At the DFT (PBEsol) level, the (1 1 0) face of CrN2Ti (space group P4/mmm) (8.3 Å thick film) shows a workfunction of 3.4 eV. According to SevenNet-l3i5 (machine-learned potential), the (1 1 1) face of In2Pt (space group Fm-3m) (14.9 Å thick film) has a surface energy per unit area of 0.6 J/m².